Calculated properties

PbTlSc4B6 (space group P3m1, #156)
functional: DFT-r2SCAN
net magnetization: 0.00 Bohr magnetons per atom

trivanadium heptaoxide (space group Cc, #9)
functional: r²SCAN+rVV10
E_form: -2.54 eV/atom
experimental value: V3O7 (C2/c): formation enthalpy -2327.9 kJ/mol (298 K)

AgAc2LiO4 (101) (space group P4/mmm, #123)
functional: DFT-r2SCAN
E_surf: 0.79 J m⁻²

GaRu3Ge2 (space group Cmmm, #65)
functional: DFT-r2SCAN
bulk modulus K: 232 GPa

Be4CdTe5 (space group I-4m2, #119)
functional: an optimally tuned hybrid (PBE-based, with a spin-orbit correction)
calculated lowest direct band gap minus fundamental band gap from the optimally tuned hybrid: 0.00 eV

Hf2CsN3 (space group P-3m1, #164)
functional: DFT-r2SCAN
E_form: -1.47 eV/atom

Fe3B2O6 (space group Pnnm, #58)
functional: DFT-r2SCAN
net magnetization: 0.00 Bohr magnetons per atom

Ca3CsO (space group P4mm, #99)
functional: DFT-r2SCAN
V/N: 44.7 A^3/atom